First-principles data

DFT-r2SCAN gives AgV₄S₈ (space group F4̄3m, cubic) a mean Bader effective charge Q_B of Ag of 0.49 e, a mean Bader effective charge Q_B of V of 1.57 e and a mean Bader effective charge Q_B of S of -0.84 e. DFT-r2SCAN gives Hf₂ZrP (space group Cmcm, orthorhombic) a mean Bader effective charge Q_B of Hf of 0.53 e, a mean Bader effective charge Q_B of Zr of 0.94 e and a mean Bader effective charge Q_B of P of -2.01 e. r2SCAN+rVV10 predicts that BaGa₄Se₇ (space group Pc, monoclinic) has a mean Bader effective charge Q_B of Ba of 1.56 e, a mean Bader effective charge Q_B of Ga of 1.06 e and a mean Bader effective charge Q_B of Se of -0.83 e. r2SCAN+rVV10 gives CsS₃ (space group P1̄, triclinic) a mean Bader effective charge Q_B of Cs of 0.82 e and a mean Bader effective charge Q_B of S of -0.27 e. DFT-r2SCAN predicts that AuSb₂O₆ (space group P2₁/c, monoclinic) has a mean Bader effective charge Q_B of Au of 1.05 e, a mean Bader effective charge Q_B of Sb of 3.05 e and a mean Bader effective charge Q_B of O of -1.19 e. r2SCAN+U predicts that K₃YPu₂O₉ (space group C2, monoclinic) has a mean Bader effective charge Q_B of K of 0.85 e, a mean Bader effective charge Q_B of Y of 2.24 e, a mean Bader effective charge Q_B of Pu of 2.68 e and a mean Bader effective charge Q_B of O of -1.13 e. DFT-r2SCAN predicts that La4RhSn2 (space group P21/m) has a mean Bader effective charge Q_B of La of 1.21 e, a mean Bader effective charge Q_B of Rh of -1.45 e and a mean Bader effective charge Q_B of Sn of -1.70 e. r2SCAN+rVV10 predicts that Na2PdCl5 (space group Cmcm) has a mean Bader effective charge Q_B of Na of 0.88 e, a mean Bader effective charge Q_B of Pd of 0.92 e and a mean Bader effective charge Q_B of Cl of -0.54 e. DFT-r2SCAN gives AgAu₂Zn₆ (space group C2/m, monoclinic) a mean Bader effective charge Q_B of Ag of -0.12 e, a mean Bader effective charge Q_B of Au of -0.86 e and a mean Bader effective charge Q_B of Zn of 0.31 e. r2SCAN+rVV10 predicts that C₆H₁₁Cl₅OZr (space group P1̄, triclinic) has a mean Bader effective charge Q_B of Zr of 2.47 e, a mean Bader effective charge Q_B of H of 0.03 e, a mean Bader effective charge Q_B of C of 0.19 e, a mean Bader effective charge Q_B of O of -1.26 e and a mean Bader effective charge Q_B of Cl of -0.53 e. DFT-r2SCAN gives BaCu₃F₉ (space group Amm2, orthorhombic) a mean Bader effective charge Q_B of Ba of 1.77 e, a mean Bader effective charge Q_B of Cu of 1.56 e and a mean Bader effective charge Q_B of F of -0.72 e. r2SCAN+U gives Ba4Mn3AmO12 (space group R-3m) a mean Bader effective charge Q_B of Ba of 1.61 e, a mean Bader effective charge Q_B of Mn of 1.95 e, a mean Bader effective charge Q_B of Am of 2.32 e and a mean Bader effective charge Q_B of O of -1.22 e.